rubidium niobium chloride RbNbCl<sub>6</sub> (space group #148), (11-20) face, 14.1 Å film / PBEsol / surface energy: 0.03 J/m2
Ca-Zn compound Ca<sub>3</sub>Zn (space group #62), (1 0 0) face, 3.9 Å film / LDA (remark: doubtful: it includes the strain energy of another functional's geometry) / surface energy: 0.88 J/m2
Co-Cu compound Co<sub>3</sub>Cu (space group #166), (11-20) face, 4.9 Å film / HISS (remark: doubtful: it includes the strain energy of another functional's geometry) / surface energy: 1.64 J/m2
Mn-Ni-Zn compound MnNi<sub>2</sub>Zn (space group #139), (1 0 0) face, 5.6 Å film / r²SCAN (remark: doubtful: it includes the strain energy of another functional's geometry) / surface energy: 1.95 J/m2
(1 0 0)-oriented Al<sub>2</sub>BP<sub>2</sub>As surface (space group #119), 9.1 Å film / PBEsol+D3 (remark: doubtful: it includes the strain energy of another functional's geometry) / surface energy: 1.02 J/m2
TiTe (space group Pnma), (100) surface, 10.1 Å film / HISS+SOC (remark: doubtful: it includes the strain energy of another functional's geometry) / surface energy: 1.47 J/m2
titanium tantalum carbide Ti<sub>3</sub>Ta<sub>2</sub>C<sub>4</sub> (space group #12), (0 0 1) face, 19.6 Å film / SCAN+rVV10 (remark: doubtful: it includes the strain energy of another functional's geometry) / surface energy: 2.90 J/m2
Ni-In-Bi compound Ni<sub>3</sub>InBi (space group #187), (11-20) face, 4.3 Å film / LDA (remark: doubtful: it includes the strain energy of another functional's geometry) / surface energy: 0.97 J/m2
zinc phosphide ZnP<sub>2</sub> (space group #33), (0 1 0) face, 7.6 Å film / HISS (remark: doubtful: it includes the strain energy of another functional's geometry) / surface energy: 1.37 J/m2
(1 0 0)-oriented LaRuAsO surface (space group #129), 8.2 Å film / MACE-MPA-0 (machine-learned potential) / surface energy: 1.25 J/m2
mercury zinc selenide Hg<sub>3</sub>ZnSe<sub>4</sub> (space group #121), (1 0 0) face, 9.0 Å film / PET-MAD-S 1.6 (machine-learned potential) / surface energy: 0.43 J/m2
Ga3Bi (space group P63/mmc), (0001) surface, 4.6 Å film / PBEsol / surface energy: 0.47 J/m2
AuCoS2 (space group P63/mmc), (11-20) surface, 8.3 Å film / SevenNet-l3i5 (machine-learned potential) / surface energy: 0.52 J/m2
chromium cobalt phosphide CrCoP (space group #62), (0 0 1) face, 9.9 Å film / r²SCAN (remark: doubtful) / surface energy: 2.08 J/m2
Ba-Sr-Mg compound Ba<sub>2</sub>Sr<sub>8</sub>Mg (space group #12), (1 0 0) face, 8.3 Å film / r2SCAN+D4 (remark: doubtful: it includes the strain energy of another functional's geometry) / surface energy: 0.39 J/m2
barium tin germanide Ba<sub>2</sub>SnGe (space group #38), (0 1 0) face, 5.2 Å film / HSE06 (remark: doubtful: it includes the strain energy of another functional's geometry) / surface energy: 0.57 J/m2
Hf2CN4 (space group P-3m1), (10-11) surface, 5.7 Å film / r²SCAN / surface energy: 0.96 J/m2
BaSrBiF2 (space group I4mm), (100) surface, 4.1 Å film / HSE06 (remark: doubtful: it includes the strain energy of another functional's geometry) / surface energy: 0.47 J/m2
Ca-Mg-Zn compound CaMg<sub>2</sub>Zn<sub>9</sub> (space group #12), (1 0 0) face, 4.2 Å film / HSEsol (remark: doubtful: it includes the strain energy of another functional's geometry) / surface energy: 1.08 J/m2
B11 TiAu (space group P4/nmm), (100) surface, 5.0 Å film / r2SCAN+SOC / surface energy: 2.08 J/m2
zirconium tin oxide ZrSnO<sub>4</sub> (space group #119), (1 0 0) face, 9.9 Å film / HSE06 / surface energy: 1.15 J/m2
(1 0 0)-oriented LiMgBN<sub>2</sub> surface (space group #119), 15.1 Å film / revTPSS (remark: doubtful: it includes the strain energy of another functional's geometry) / surface energy: 0.69 J/m2
sodium strontium arsenide NaSrAs (space group #216), (1 1 0) face, 7.6 Å film / MACE-MPA-0 (machine-learned potential) / surface energy: 0.52 J/m2
U-Ir-Sn compound U<sub>2</sub>Ir<sub>2</sub>Sn (space group #127), (1 0 0) face, 11.4 Å film / BEEF-vdW (remark: doubtful: it includes the strain energy of another functional's geometry) / surface energy: 1.64 J/m2